Formula	Space group	System	Theory	Wavenumber of the lowest-lying optical phonon at the Brillouin zone centre (negative if imaginary) [cm-1]
orthorhombic Ta3As5	Pmmm, No. 47	-	PET-OMat-S (machine-learned potential)	-82.68
cuprite Cu2O	-	biaxial ε∥ = -1.2%, (111) plane	optB88-vdW	40.80
orthorhombic Ge2Sn2S2TeSe	Pmm2, No. 25	-	MACE-MPA-0 (machine-learned potential)	-130.4
monoclinic Au2InSb	P2_1/m, No. 11	-	PET-OMat-S (machine-learned potential)	30.19